First-principles data

HSE06 hybrid DFT gives the (H_{i}–V_{O}) defect complex in cuprite (Cu2O) (remark: the atom fills the vacancy) a pairing energy for Fermi energy at the valence band edge (positive if bound) of 1.00 eV and a pairing energy for Fermi energy at mid-gap (positive if bound) of 0.68 eV.
HSE06 hybrid DFT gives the (Y_{Hf}–F_{O}) defect complex in zircon-type HfSiO4 a pairing energy for F_{O}^• + Y_{Hf}^× ⇌ (F_{O}-Y_{Hf})^• (positive if bound) of 0.33 eV and a pairing energy for F_{O}^• + Y_{Hf}′ ⇌ (F_{O}-Y_{Hf})^× (positive if bound) of 0.62 eV.